Calculated properties

When a (101)-oriented tetragonal AgCu4Zn5 surface (#123) (11.2 Å thick film) is calculated with vdW-DF3-opt1, the electronic DOS in a window of about ±0.2 eV centered on the Fermi energy is 0.267 states/eV per atom. We ran vdW-DF-C09 on tetragonal Zr2TaSi2 (#127) and found that its electronic DOS in a window of about ±0.2 eV centered on the Fermi energy is 0.414 states/eV per atom. We ran PBEsol on tetragonal MnPd4Al5 (#123) and found that its electronic DOS in a window of about ±0.2 eV centered on the Fermi energy is 0.448 states/eV per atom, its spin polarisation in the vicinity of the Fermi level is -31.81 % and its highest spin moment of any atom is 1.242 μB. When rhombohedral W3Mo2 (#166) is calculated with r2SCAN+rVV10, the electronic DOS in a window of about ±0.2 eV centered on the Fermi energy is 0.436 states/eV per atom. When a (110)-oriented tetragonal Y4HfN5 surface (#87) (16.0 Å thick film) is calculated with LDA, the electronic DOS in a window of about ±0.2 eV centered on the Fermi energy is 0.161 states/eV per atom. We ran r2SCAN on a (101)-oriented tetragonal Fe8Si surface (#139) (12.5 Å thick film) (remark: doubtful: this method may have relaxed the cell to another structure than the given one) and found that its electronic DOS in a window of about ±0.2 eV centered on the Fermi energy is 0.623 states/eV per atom. When tetragonal Sc3AuAl2 (#123) is calculated with r2SCAN+SOC, the electronic DOS in a window of about ±0.2 eV centered on the Fermi energy is 0.613 states/eV per atom. When the (11-20) surface of KCrOsO6 (P312) (10.2 Å film) is calculated with LDA (remark: not the ground state), the electronic DOS in a window of about ±0.2 eV centered on the Fermi energy is 0.397 states/eV per atom, the spin polarisation in the vicinity of the Fermi level is 9.61 % and the highest spin moment of any atom is 1.798 μB. We ran r2SCAN+rVV10 on the (001) surface of Ti2Rh3 (I4/mmm) (7.5 Å film) and found that its electronic DOS in a window of about ±0.2 eV centered on the Fermi energy is 0.959 states/eV per atom. When MgSc4PdCu2 (R-3m) is calculated with HSE12s, the electronic DOS in a window of about ±0.2 eV centered on the Fermi energy is 0.582 states/eV per atom. We ran LDA on a (001)-oriented slab of YAl (roughly 11 Å in thickness, outermost Al sites occupied by Ga) and found that its electronic DOS in a window of about ±0.2 eV centered on the Fermi energy is 0.835 states/eV per atom. We ran PBEsol on a (100) film of TaSiP (about 8 Å thick (on the ordered crystal's own axes)) and found that its electronic DOS in a window of about ±0.2 eV centered on the Fermi energy is 0.442 states/eV per atom. We ran PBEsol on a (110)-oriented tetragonal MgLa2Zn surface (#123) (5.3 Å thick film) and found that its electronic DOS in a window of about ±0.2 eV centered on the Fermi energy is 0.978 states/eV per atom. We ran TASK on monoclinic Zr2CoNi (#11) and found that its electronic DOS in a window of about ±0.2 eV centered on the Fermi energy is 0.782 states/eV per atom. We ran r2SCAN+D3(BJ) on a two-dimensional (2D) nanosheet of monoclinic MoReS2Se2 (#6) (N = 2 layers) and found that its electronic DOS in a window of about ±0.2 eV centered on the Fermi energy is 0.498 states/eV per atom. When a (10-10)-oriented hexagonal Y2CuAl3 surface (#194) (14.3 Å thick film) is calculated with HSE06, the electronic DOS in a window of about ±0.2 eV centered on the Fermi energy is 0.529 states/eV per atom. We ran PBEsol on a (100)-oriented orthorhombic NbCoP surface (#62) (12.1 Å thick film) and found that its electronic DOS in a window of about ±0.2 eV centered on the Fermi energy is 0.918 states/eV per atom. When a (100)-oriented slab of Ti3Ru4Al (film thickness ~9 Å, {110}-oriented with respect to the parent cubic axes, Ag in place of the outermost Al) is calculated with r2SCAN (remark: doubtful), the electronic DOS in a window of about ±0.2 eV centered on the Fermi energy is 0.738 states/eV per atom. We ran PBEsol on a (10-10)-oriented trigonal Mg3RhCu2 surface (#164) (15.2 Å thick film) and found that its electronic DOS in a window of about ±0.2 eV centered on the Fermi energy is 0.414 states/eV per atom. When a (010)-oriented orthorhombic TiNbMoCo surface (#44) (6.4 Å thick film) is calculated with AM05, the electronic DOS in a window of about ±0.2 eV centered on the Fermi energy is 1.355 states/eV per atom. We ran PBEsol on a (10-10)-oriented hexagonal MnFeSi surface (#189) (10.9 Å thick film) and found that its electronic DOS in a window of about ±0.2 eV centered on the Fermi energy is 0.875 states/eV per atom, its spin polarisation in the vicinity of the Fermi level is -0.80 % and its highest spin moment of any atom is 3.151 μB. We ran LDA on CaZn2Si2 (I4/mmm) and found that its electronic DOS in a window of about ±0.2 eV centered on the Fermi energy is 0.208 states/eV per atom. When a (110)-oriented tetragonal TaRu5Si4 surface (#123) (4.1 Å thick film) is calculated with r2SCAN, the electronic DOS in a window of about ±0.2 eV centered on the Fermi energy is 0.790 states/eV per atom. We ran PBEsol on a (110)-oriented slab of Ba3Ga2 (roughly 12 Å in thickness, outermost Ba sites occupied by Ca) and found that its electronic DOS in a window of about ±0.2 eV centered on the Fermi energy is 0.843 states/eV per atom.